Zn2TeSe (R3m), nitrogen-for-selenium substitution (N_Se)
functional: HSE06
(0/−) thermodynamic transition level above the valence band edge: 0.06 eV
(0/−) thermodynamic transition level below the conduction band edge: 1.48 eV

Sn5BF13 (P21/c), hydrogen interstitial (H_i)
functional: r2SCAN+rVV10 with HSE06 band edges
(+/−) thermodynamic transition level above the valence band edge: 2.73 eV
(+/−) thermodynamic transition level below the conduction band edge: 2.19 eV